First-principles data

Calculations on Ta3WN4 (space group Imm2) (+2% biaxial strain in the (010) plane) with PBEsol yield a D(E) averaged from about 0.2 eV below to about 0.2 eV above E_F of 0.281 states/eV per atom, a strain energy of 19.27 meV atom⁻¹ and a mean biaxial stress (tension positive) of 14.35 GPa.
Calculations on Fe3Ag3Ga2 (space group Pmmm) with PBE yield a D(E) averaged from about 0.2 eV below to about 0.2 eV above E_F of 0.729 states/eV per atom, a spin polarization near E_F of -44.61 % and a maximum local spin moment of 2.601 Bohr magnetons.